{"formula": "C", "sg": "Fd-3m", "case": "Mg on C's site next to O on C's site, charge +2, spin 1, about C3v symmetry, nucleus: Mg with 1 O at 1.77 Å and 11 C at 1.87 to 2.57 Å, part of the defect, 1.87 Å from the atom with the most spin", "xc": "HSE06", "remark": "the isotropic part lacks core polarization", "isotropic ²⁵Mg hyperfine coupling a [MHz]": 16.9, "axial ²⁵Mg hyperfine coupling b (A∥ = a + 2b) [MHz]": 3.49}
{"formula": "monoclinic hafnium oxide", "case": "complex formed by Mg at the Hf position and Sc at the Hf position, charge 0, spin 1/2, about C1 symmetry, nucleus: Mg with 7 O at 2.00 to 2.44 Å, part of the defect, 2.44 Å from the atom with the most spin", "xc": "PBEsol on HSE06 geometries", "remark": "the isotropic part lacks core polarization", "isotropic ²⁵Mg hyperfine coupling a [MHz]": 0.22, "axial ²⁵Mg hyperfine coupling b (A∥ = a + 2b) [MHz]": -0.25}
{"formula": "MgO (magnesium oxide)", "case": "Re at the Mg position, charge +3, spin 1, about D4h symmetry, nucleus: Mg with 6 O at 2.03 to 2.19 Å, 3.06 Å from the atom with the most spin, mean of 8 alike", "xc": "r2SCAN on HSE06 geometries", "remark": "the isotropic part lacks core polarization", "isotropic ²⁵Mg hyperfine coupling a [MHz]": -1.20, "axial ²⁵Mg hyperfine coupling b (A∥ = a + 2b) [MHz]": -0.19}
{"formula": "θ-alumina", "case": "complex formed by Ga at the Al position and Mg at the Al position, charge 0, spin 1/2, on the Al site with 4 O at a mean 1.77 Å and the Al site with 6 O at a mean 1.93 Å, about C1 symmetry, nucleus: Mg with 6 O at 1.96 to 2.13 Å, part of the defect, 2.13 Å from the atom with the most spin", "xc": "PBEsol on HSE06 geometries", "remark": "HSE06, which gave the structure, may spread the hole too far; the isotropic part lacks core polarization", "isotropic ²⁵Mg hyperfine coupling a [MHz]": 1.46, "axial ²⁵Mg hyperfine coupling b (A∥ = a + 2b) [MHz]": -0.11}
{"formula": "α-quartz silica", "case": "complex formed by Mg at the Si position and a Cu interstitial defect, charge +2, spin 3/2, about C1 symmetry, nucleus: Mg with 4 O at 1.91 to 1.95 Å, part of the defect, 1.95 Å from the atom with the most spin", "xc": "DD-PBE0 on HSE06 geometries", "remark": "the isotropic part lacks core polarization", "isotropic ²⁵Mg hyperfine coupling a [MHz]": 2.84, "axial ²⁵Mg hyperfine coupling b (A∥ = a + 2b) [MHz]": 0.06}